Calculated properties

HfPtS$_2$Se$_2$ (#12) by r2SCAN => m$_h$* (harmonic average over directions) 0.320 m0
RbInO$_2$ (#160) by r2SCAN (remark: doubtful) => m$_h$* (harmonic average over directions) 1.887 m0
Ag$_2$CdZn$_3$AlGaS$_8$ (#1) by r2SCAN => m$_h$* (harmonic average over directions) 0.654 m0, highest zone-center phonon frequency of the computed cell 442.0 cm^-1, Ag$_2$CdZn$_3$Ga$_2$S$_8$–Ag$_2$CdZn$_3$Al$_2$S$_8$ mixing energy (P1 endmembers as reference) 0.323 meV per atom
RbAg2YCl6 (R-3) by r2SCAN+SOC (remark: doubtful) => m$_h$* (harmonic average over directions) 3.909 m0
Ba$_2$CrVSO$_5$ (#107) by HSE06 (remark: not the ground state) => m$_h$* (harmonic average over directions) 0.602 m0, largest single-site spin moment (m$_{max}$) 2.705 μB
BaHfPb$_2$O$_6$ (#99) by mBJ (remark: doubtful) => m$_h$* (harmonic average over directions) 0.674 m0
La$_3$LuSe$_4$F$_4$ (#44) by rev-vdW-DF2 (remark: doubtful) => m$_h$* (harmonic average over directions) 0.935 m0
CsRbKAt3 (C2/m) by r2SCAN => m$_h$* (harmonic average over directions) 1.039 m0, CsK$_2$At$_3$–CsRb$_2$At$_3$ mixing energy (P$\bar{3}$m1 endmembers as reference) 1.948 meV per atom
GaAlB$_2$P$_4$ (#38) by PBEsol => m$_h$* (harmonic average over directions) 0.272 m0, Voigt–Reuss–Hill shear modulus 78.71 GPa, VRH-averaged elastic modulus E 192.7 GPa, Poisson's ratio (Hill) 0.224, H$_V$ (empirical estimate) 11.88 GPa
LuAlB2O6 (R-3) by PBEsol (remark: doubtful) => m$_h$* (harmonic average over directions) 1.274 m0
BaZrN$_2$ (#122) by PBEsol => m$_h$* (harmonic average over directions) 0.885 m0, Voigt–Reuss–Hill shear modulus 27.83 GPa, VRH-averaged elastic modulus E 75.33 GPa, C11 182.6 GPa, C12 67.81 GPa, C13 72.48 GPa
CsTlSiCl$_5$Br (#44) by r2SCAN (remark: doubtful) => m$_h$* (harmonic average over directions) 1.458 m0
BaSe$_3$ (barium triselenide) (#7) by rev-vdW-DF2 => m$_h$* (harmonic average over directions) 0.188 m0
RbNaS (#216) by HLE17 (remark: doubtful) => m$_h$* (harmonic average over directions) 3.531 m0
AuSbS$_2$ (#62) by BEEF-vdW => m$_h$* (harmonic average over directions) 1.004 m0
La$_2$SrSnO$_6$ (#148) by mTASK => m$_h$* (harmonic average over directions) 1.151 m0